Computed values

[r2SCAN+rVV10] monoclinic BaLaCuTe3 (P2_1/m): Cu a-axis RMS displacement at 298 K = 0.200 angstrom, Cu rms displacement from equilibrium along b, ⟨u_b²⟩^(1/2), at 298 K = 0.270 angstrom, u_rms,∥c(Cu, 298 K) = 0.151 angstrom, Te a-axis RMS displacement at 298 K = 0.144 angstrom, Te rms displacement from equilibrium along b, ⟨u_b²⟩^(1/2), at 298 K = 0.116 angstrom, u_rms,∥c(Te, 298 K) = 0.115 angstrom
[r²SCAN] Sr7Os4O19 (C2/m): Sr a-axis RMS displacement at 298 K = 0.090 angstrom, Sr rms displacement from equilibrium along b, ⟨u_b²⟩^(1/2), at 298 K = 0.097 angstrom, u_rms,∥c(Sr, 298 K) = 0.085 angstrom, Os a-axis RMS displacement at 298 K = 0.059 angstrom, Os rms displacement from equilibrium along b, ⟨u_b²⟩^(1/2), at 298 K = 0.063 angstrom, u_rms,∥c(Os, 298 K) = 0.060 angstrom
[r2SCAN+U] monoclinic CaVSi2O6 (C2/c): Ca a-axis RMS displacement at 298 K = 0.101 angstrom, Ca rms displacement from equilibrium along b, ⟨u_b²⟩^(1/2), at 298 K = 0.078 angstrom, u_rms,∥c(Ca, 298 K) = 0.085 angstrom, V a-axis RMS displacement at 298 K = 0.063 angstrom, V rms displacement from equilibrium along b, ⟨u_b²⟩^(1/2), at 298 K = 0.064 angstrom, u_rms,∥c(V, 298 K) = 0.067 angstrom
[r2SCAN+U] Ca4VF10 (C2/m): Ca a-axis RMS displacement at 298 K = 0.083 angstrom, Ca rms displacement from equilibrium along b, ⟨u_b²⟩^(1/2), at 298 K = 0.077 angstrom, u_rms,∥c(Ca, 298 K) = 0.079 angstrom, V a-axis RMS displacement at 298 K = 0.082 angstrom, V rms displacement from equilibrium along b, ⟨u_b²⟩^(1/2), at 298 K = 0.084 angstrom, u_rms,∥c(V, 298 K) = 0.075 angstrom